{"formula": "EuIr2C2", "sg": "Fddd", "xc": "PBE+U", "largest spin moment on one atom [μB]": 6.710}
{"formula": "ZrTe2", "case": "sheet", "xc": "MACE-MPA-0 (machine-learned potential)", "lowest optical phonon at the zone centre (negative if imaginary) [cm⁻¹]": 96.56}
{"formula": "L12 FePt3", "sg": "Pm-3m", "xc": "DFT (PBEsol)", "remark": "not the ground state", "density of states within about 0.2 eV of the Fermi level [states/eV per atom]": 1.173, "spin polarisation near the Fermi level [%]": -37.38, "largest spin moment on one atom [μB]": 3.185, "measured": "ordered moment = 3.3 μB (Cu3Au type, for Fe, 0 K, saturation moment)"}
{"formula": "TaNb3C4", "sg": "R-3m", "xc": "MACE-MPA-0 (machine-learned potential)", "remark": "without LO-TO splitting", "highest zone-center phonon [cm⁻¹]": 673}
{"formula": "21R-SiC", "sg": "R3m", "xc": "DFT (r2SCAN)", "hole mass (harmonic mean over directions) [m_e]": 0.599, "measured": "SiC (phase not stated): hole mass = 1 m_e"}
{"formula": "HgCd3Se2Te2", "sg": "P3m1", "xc": "Stillinger-Weber (force field)", "volume [Å³ per atom]": 30.7}
{"formula": "Si3GePb2", "sg": "F222", "xc": "MACE-MPA-0 (machine-learned potential)", "formation energy [eV per atom]": 0.41}
{"formula": "PtRb2S2", "sg": "Immm", "case": "biaxial ε_∥ = +3%, (001) plane", "xc": "HSE06@PBE", "calculated band gap [eV]": 2.17}
{"formula": "cubic BTO", "xc": "SCAN", "formation energy [eV per atom]": -3.44, "measured": "BaTiO3 (P4mm): formation enthalpy = -3.4405 eV/atom (298 K)"}
{"formula": "Li6CdIn5", "sg": "P3m1", "case": "-2.4% biaxial strain in the (0001) plane, other dimensions held", "xc": "DFT (PBEsol)", "energy relative to the unstrained cell [meV/atom]": 9.441, "mean in-plane stress, positive in tension [GPa]": -3.186}
{"formula": "Mo2SSe3", "case": "ultrathin sheet, biaxially strained in plane by +0.75%", "xc": "DFT (PBEsol)", "hole mass (harmonic mean over directions) [m_e]": 0.624, "energy relative to the unstrained cell [meV/atom]": 1.337, "mean in-plane stress, positive in tension [N/m]": 1.097}
{"formula": "PtAgW2", "sg": "Pmm2", "xc": "DFT (PBEsol)", "volume [Å³ per atom]": 15.4}